| Formula | Space group | Case | Functional | Remark | Result | lab value |
|---|---|---|---|---|---|---|
| rhombohedral MgCo4Ga3 (11-20) surface | R-3m | thickness t = 4.0 Å | DFT (PBEsol) | - | net moment 0.52 μB/atom | - |
| orthorhombic Ge3C2 | Imm2 | - | DFT (PBEsol) | - | volume 13.7 Å³/atom | - |
| orthorhombic In5GaSb6 | Pmm2 | - | r²SCANh+SOC | - | calculated widest gap near the Fermi level 0.287 eV; calculated gap between filled and empty levels 0.287 eV | - |
| 4H-zinc monosulfide | P6_3mc | nickel replacing zinc (site 2 of 2), sublattice concentration 1/16 | r2SCAN meta-GGA | doubtful: the run may have ended in a false, metastable or unconverged electronic or spin state | calculated widest gap near the Fermi level 1.319 eV; calculated gap between filled and empty levels 0.000 eV | undoped ZnS (4H, P63mc): band gap = 3.85 eV |
| Cs3RbNa2As2 | P3m1 | (11-20) surface, 8.1 Å film | HSE06 hybrid DFT | - | calculated smallest direct gap 0.293 eV | - |
| monoclinic CdGa4P4S | Cm | germanium replacing gallium (site 2 of 4), sublattice concentration 1/12 | DFT (PBEsol) | - | substitution energy 1.47 eV | - |
| L12 PtCu3 | - | vanadium replacing platinum, sublattice concentration 1/8 | N12 | - | density of states within about 0.4 eV of the Fermi level 0.460 states/eV per atom; spin polarisation near the Fermi level 12.97 %; largest spin moment on one atom 1.938 μB | - |
| monoclinic Ni4ZnO5 (100) surface | C2/m | thickness t = 8.5 Å | HSE06 hybrid DFT | not the ground state; doubtful | electron affinity 7.00 eV | - |
| TaCrN | P31m | S substituting for N (site 2 of 2), 1 in 9 | r2SCAN meta-GGA | - | density of states within about 0.4 eV of the Fermi level 0.653 states/eV per atom | - |
| Cd3Zn2S5 | Cm | - | HSE06 hybrid DFT | - | energy of formation -0.81 eV/atom | - |
| rhombohedral Sr3Bi2Se6 | R-3m | neutral strontium on the bismuth site, 33-atom supercell, referenced to the pure elements | rMS-RPBEl | doubtful: it includes the strain energy of another functional's geometry | defect formation energy -2.60 eV | - |
| orthorhombic MnPt6Zn5 (010) surface | Cmmm | thickness t = 6.0 Å | r2SCAN meta-GGA | not the ground state | spin polarisation near the Fermi level 10.60 %; largest spin moment on one atom 4.079 μB | - |
| orthorhombic SnPbS2 | Pmmm | arsenic replacing sulfur (next to 2 Pb and 4 Sn), sublattice concentration 1/12 | DFT (PBEsol) | - | lattice constant a 4.100 Å; lattice constant b 5.794 Å; lattice constant c 12.38 Å; mean distance from the doped site to its 6 nearest neighbours 2.883 Å; change in volume per atom -0.233 % | - |
| monoclinic ZrTiSe2Te2 | P2/m | - | HSE06+D3(BJ) | - | density of states within about 0.2 eV of the Fermi level 0.120 states/eV per atom | - |
| triclinic molybdenum(VI) nitride trichloride | P-1 | two-dimensional crystal, 2L | HSE06 hybrid DFT | - | calculated band gap 2.76 eV | - |
| GaAl6P4As3 | R3m | neutral Ga-on-P antisite (site 4 of 4), 42-atom cell | r2SCAN meta-GGA | - | mean outward shift of the defect site's first shell of neighbours 0.102 Å; largest shift of a host atom 0.111 Å | - |